We ran HSE06 ΔSCF on r2SCAN+rVV10 geometries on an O atom (in C5H2F6O2; bonded to H and C; donating an H bond to O) of reacted hexafluoroacetylacetone (enol) (turned into C6H5F6O2 (with CH3 from the slab, on Si)) on amorphous SiO2 surface with Si-CH3 species at an areal density of 4.1 nm⁻² (0.69 nm⁻² coverage) (remark: its lab check passed, but had no case like this; one small patch, and a learned potential made the glass; other products may be lower) and found that its O 1s core-level binding energy (CLBE, from the surface's pre-adsorption vacuum level, aligned to one measured peak) is 538.56 eV and its O 1s BE shift from the substrate signal is 1.28 eV.